crystal; space group; system; method; remark; relative energy E_rel (reference: P21/m structure) [meV atom⁻¹]
NbW; Pm-3m, cubic; -; TPSS; doubtful: it includes the strain energy of another functional's geometry; 12.23
1T-MoTe2; -; -; LDA (VWN); doubtful: it includes the strain energy of another functional's geometry; 160.1
ordered Mg0.75Zn0.25O; R-3m, rhombohedral; -; PBEsol; doubtful: it includes the strain energy of another functional's geometry; 1.81
CoFe; R-3m; -; LDA; doubtful: it includes the strain energy of another functional's geometry; 23.50
LiV2O4; Fd-3m, cubic; starting from the Imma phase; r²SCAN; doubtful: it includes the strain energy of another functional's geometry; -77.62
MoO3; Cmcm, orthorhombic; -; rev-vdW-DF2; -; 17.29
AsP2; Pa-3; -; r2SCAN+rVV10; doubtful: it includes the strain energy of another functional's geometry; -31.18